First-principles data

* 2H-MoS2 (P63/mmc) with Ge on 2.08% of the S sites (7.7×10²⁰ cm⁻³), bulk layered crystal, periodic array of neutral dopants, at the undoped r2SCAN+rVV10 lattice, no spin-orbit coupling: LAK on r2SCAN+rVV10 geometries (remark: not checked against measurements) energy of the K conduction valley above the CBM, undoped host 0.040 eV, doping-induced change in the K conduction-valley energy relative to the CBM 0.041 eV
* 2H-MoTe2 (space group P63/mmc) with Br replacing 1.56% of the Te atoms (4.1×10²⁰ cm⁻³), bulk layered crystal, periodic array of neutral dopants, at the undoped r2SCAN+rVV10 lattice, site symmetry 3m, no spin-orbit coupling: r2SCAN on r2SCAN+rVV10 geometries (remark: not checked against measurements; another form is close in energy, and other methods may prefer it) energy of the K conduction valley above the CBM, undoped host 0.139 eV, doping-induced change in the K conduction-valley energy relative to the CBM 0.012 eV, depth of the K valence valley below the VBM, undoped host 0.071 eV, change upon doping in how far the K valence valley lies below the VBM -0.002 eV
* 2H-MoTe2 (space group P63/mmc) with O replacing 1% of the Te atoms (2.6×10²⁰ cm⁻³), bulk layered crystal, periodic array of neutral dopants, at the undoped r2SCAN+rVV10 lattice, no spin-orbit coupling: TASK on r2SCAN+rVV10 geometries (remark: not checked against measurements) energy of the K conduction valley above the CBM, undoped host 0.026 eV, doping-induced change in the K conduction-valley energy relative to the CBM -0.045 eV, depth of the K valence valley below the VBM, undoped host 0.040 eV, change upon doping in how far the K valence valley lies below the VBM 0.048 eV
* 2H-MoTe2 (P63/mmc) with W on 4.17% of the Mo sites (5.4×10²⁰ cm⁻³), bulk layered crystal, periodic array of neutral dopants, at the undoped r2SCAN+rVV10 lattice, no spin-orbit coupling: LAK on r2SCAN+rVV10 geometries (remark: not checked against measurements) energy of the K conduction valley above the CBM, undoped host 0.172 eV, doping-induced change in the K conduction-valley energy relative to the CBM 0.000 eV, depth of the K valence valley below the VBM, undoped host 0.025 eV, change upon doping in how far the K valence valley lies below the VBM -0.006 eV
* 2H-MoS2 (space group P63/mmc) with C replacing 2.08% of the S atoms (7.7×10²⁰ cm⁻³), bulk layered crystal, periodic array of neutral dopants, at the undoped r2SCAN+rVV10 lattice, no spin-orbit coupling: r2SCAN on r2SCAN+rVV10 geometries (remark: not checked against measurements) energy of the K conduction valley above the CBM, undoped host 0.065 eV, doping-induced change in the K conduction-valley energy relative to the CBM -0.086 eV